{"compound": "niobium disulphide (NbS₂)", "system": "Se dopant on a S site in a sheet, on 1 of 24 sublattice sites", "method": "DFT (r2SCAN)", "density of states within about 0.4 eV of the Fermi energy [states/eV per atom]": 0.276}
{"compound": "rhombohedral La-Y compound La₃Y₂", "space_group": "R3̄m, no. 166", "method": "HSEsol", "density of states within about 0.2 eV of the Fermi energy [states/eV per atom]": 1.032}
{"compound": "hexagonal Ca-Cu-Bi compound CaCuBi", "space_group": "P6₃mc, no. 186", "method": "MACE-MPA-0 (machine-learned potential)", "ΔH_f [eV per atom]": -0.48}
{"compound": "orthorhombic perovskite zinc metagermanate", "system": "Mg dopant on a Zn site, on 1 of 8 sublattice sites", "method": "DFT (r2SCAN)", "calculated largest energy gap near the Fermi level [eV]": 2.906, "calculated highest occupied to lowest unoccupied eigenvalue gap [eV]": 2.906}
{"compound": "(110)-oriented orthorhombic ScCuSnSe₂Te surface", "space_group": "Cmcm, no. 63", "system": "thickness t = 11.3 Å", "method": "hybrid DFT (HSE06)", "CBM depth below vacuum [eV]": 4.21}
{"compound": "trigonal Pd-Cu-Al compound Pd₂CuAl₃", "space_group": "P3̄m1, no. 164", "method": "PET-OMat-S (machine-learned potential)", "C44 [GPa]": 32.80, "Poisson's ratio from the Hill-averaged bulk and shear moduli": 0.376, "v_L (polycrystal) [km/s]": 5.188, "shear sound speed (polycrystalline) [km/s]": 2.310, "θ_D from the mean sound velocity [K]": 320.9}
{"compound": "Ba2Pd4GaSb3", "space_group": "P-4m2", "system": "neutral Ga-on-Pd antisite (site 2 of 3), 30-atom cell, from the pure elements", "method": "r2SCAN+SOC", "remark": "doubtful: it includes the strain energy of another functional's geometry", "ΔE_f [eV]": 0.48}
{"compound": "MnCoGe", "space_group": "P31m", "system": "neutral Ge vacancy (next to 3 Co and 6 Mn), 27-atom cell, from the pure elements", "method": "rev-vdW-DF2", "remark": "doubtful: it includes the strain energy of another functional's geometry", "ΔE_f [eV]": 2.47}
{"compound": "YCuZnAl2", "space_group": "I4mm", "system": "neutral Y interstitial, 25-atom cell", "method": "DFT (r2SCAN)", "remark": "doubtful: the average over energy may be far from the value at the Fermi level itself, and can even change the other way", "density of states within about 0.4 eV of the Fermi energy [states/eV per atom]": 0.348}
{"compound": "Ta2Ru5As", "space_group": "Pbam", "system": "(100) surface, 13.5 Å film", "method": "hybrid DFT (HSE06)", "WF [eV]": 4.24}
{"compound": "(110)-oriented cubic Mg-Zr-Co compound MgZrCo₂ surface", "space_group": "Fm3̄m, no. 225", "system": "thickness t = 6.5 Å", "method": "HSEsol+SOC", "WF [eV]": 3.98}
{"compound": "monoclinic TiSn₄S₉Se", "space_group": "Cm, no. 8", "system": "two-dimensional structure, 2-layer stack", "method": "vdW-DF-cx", "CBM depth below vacuum [eV]": 5.93}
{"compound": "(101̄1)-oriented rhombohedral Ir-Zn compound Ir₃Zn₂ surface", "space_group": "R3̄m, no. 166", "system": "thickness t = 4.7 Å", "method": "PET-OMAD-S (machine-learned potential)", "specific surface energy [J/m^2]": 2.22}
{"compound": "(100)-oriented orthorhombic Ni-Al compound Ni₃Al₂ surface", "space_group": "Fdd2, no. 43", "system": "thickness t = 4.2 Å", "method": "DFT (PBEsol)", "density of states within about 0.2 eV of the Fermi energy [states/eV per atom]": 0.920}
{"compound": "(101̄1)-oriented rhombohedral Mg-Ga compound Mg₃Ga surface", "space_group": "R3̄m, no. 166", "system": "thickness t = 10.4 Å", "method": "r2SCAN+D3(BJ)-ATM+SOC", "remark": "doubtful: the cells may differ in a second way, such as a distortion that only some of them made, so their differences needn't come from the stated change", "WF [eV]": 3.74}
{"compound": "SrCu2O3", "space_group": "Cmmm", "system": "Se substituting for O (6-fold site), 1 in 18", "method": "vdW-DF", "remark": "doubtful: it includes the strain energy of another functional's geometry", "substitution energy [eV]": 3.79}